Computed values

* Al2O3, recoiling O atom, corundum structure, bonded to 4 Al, 190-atom cell at 0 K, kicked along [0.96 -1 0.04 0.74], 29° from pointing at a bonded neighbour, on a line that passes 0.8 Å from the O atom 2.6 Å ahead, one trajectory after a recoil of 46.9 eV: r²SCAN molecular dynamics final number of aluminum vacancies (V_Al) 0.00, final number of oxygen vacancies (V_O) 1, number of displaced atoms remaining (interstitial, off-site or antisite) 2, number of atoms that replaced another atom of the same element 1, final displacement of the primary knock-on atom 2.7 angstrom
* wurtzite GaN (P63mc), vacancy of Ga next to interstitial H, net spin 1 μB at charge -1 and 0 μB at charge -2: HISS ΔQ (-1/-2) 1.80 amu^½ Å, maximum atomic displacement between charge states -1 and -2 0.11 angstrom
* gas-phase dissociative electron attachment e⁻ + HfCpCl2 → HfCl2 + Cp⁻: ωB97M-V//ωB97X-D3(BJ) (remark: not checked against measurements) thermochemical reaction threshold ΔE(0 K) 2.76 eV
* rhodium silicide (P213), freestanding [110]-oriented nanowire, 1.16 nm in diameter,, 54 atoms/cell, cell formula Rh27Si27: r2SCAN meta-GGA (remark: this method missed its lab check on elements' work functions) electron work function 4.76 eV
* metallic rhodium (Fm-3m), Al_Rh + O_i defect complex, 108-site cell, d_pair = 4.18 Å, 1 host neighbor in common, CN(O–Rh) = 4: r2SCAN meta-GGA (remark: not checked against measurements; the interaction reaches far, so further shells and periodic images may matter) binding energy E_b (positive values indicate an attractive interaction) 0.103 eV
* aqueous cleavage of the Si-O bond of SiF2-O in the ring SiF2O(SiH2O)2 (a cluster model of strained SiO2) by water (helped by H3PO4), 1 M etchant, 3 more waters treated explicitly, associative channel: ωB97M-V/C-PCM//B3LYP-D4 (remark: this method missed its lab check) free energy of activation ΔG_act (25 °C, max. rise from reactants or any prior minimum) 52.3 kJ/mol, log10 k (Eyring, per bond, k in s⁻¹, 25 °C, 1 M etchant) 3.6
* rock salt ZnO with uncompensated vacancies on 4.17% of the O sites, fully relaxed Zn48O46 supercell: r²SCAN+rVV10 Bader charge of Zn (average) 1.28 e, Bader charge of O (average) -1.33 e
* atomic Cl adsorbed on bare α-quartz SiO2(0001), closed by siloxane bridges, surface concentration 0.70E14 cm-2: r²SCAN+rVV10 adsorbate charge state from Bader charge analysis (net charge, electron gain negative) -0.06 e, vacuum level shift upon adsorption 0.16 eV, size of the Hirshfeld-partitioned spin moment on the adsorbed species 0.90 μB
* cyclo[CH2CH2CH2CHCH] surface species on copper (111): detailed balance with unit sticking on optB88-vdW//rev-vdW-DF2 (remark: the same calculation in rev-vdW-DF2 missed its lab check on binding energies) log10 k_des (s⁻¹) at 200 °C 10.1, log10 k_des (s⁻¹) at 300 °C 11.1, log10 k_des (s⁻¹) at 400 °C 11.9
* α-calcium: r2SCAN meta-GGA a-axis length 5.567 angstrom [experiment: a = 5.58 Å]
* gas-phase dissociative electron attachment e⁻ + SnF4(NHMe2) → SnF3(NHMe2)⁻ (as loosely held pieces) + F: B2GP-PLYP-D3(BJ)//ωB97X-D3(BJ) (remark: not checked against measurements) thermochemical reaction threshold ΔE(0 K) 1.40 eV
* wurtzite Al0.75Sc0.25N in which Be replaces 4.17% of the cations and O replaces 4.17% of the anions, zero stress, one Al34Sc12Be2N46O2 SQS supercell, coherent switching path through the planar layered-hexagonal structure: HSE06 on r²SCAN+rVV10 geometries (remark: not checked against measurements) ferroelectric switching barrier 122.9 meV per formula unit
* removal of one neutral sulfur atom from WSF3⁺ in vacuum to leave WF3⁺: ωB97M-V//ωB97X-D3(BJ) (remark: not checked against measurements; a ground state's spin is unsure; spin-contaminated) energy change on dissociation at 0 K 5.10 eV
* H-terminated Si(001)-(2×1) under −1.5% in-plane strain, reaction PH3(g) + H* → PH2* + H2(g) (exchange with a surface group; the two bonds swap partners) at a surface Si atom, 2.29 nm² simulation cell: rev-vdW-DF2//r²SCAN+rVV10 (remark: not checked against measurements) energy barrier measured from the adsorbed state 2.03 eV, transition state energy with respect to the isolated reactants 1.84 eV, ΔE‡_rev (adsorbed products) 2.19 eV, max(E_j − E_i) over all states i and later states j of the reaction path, including the desorbed state 2.03 eV
* isolated neutral H–In atom pair, spin treatment: unrestricted, state: lowest found: scalar-relativistic CCSD(T) (remark: unlike r2SCAN's) twice the total spin projection (2S_z) at 0.7 Å 0.00, twice the total spin projection (2S_z) at 0.8 Å 0.00
* the reaction CH3CCHCCH* → CH2CCHCCH* + H* on Co/Si-terminated CoSi(100): optB88-vdW//rev-vdW-DF2 (remark: not checked against measurements) ΔE_r (each adsorbed species calculated separately) 0.54 eV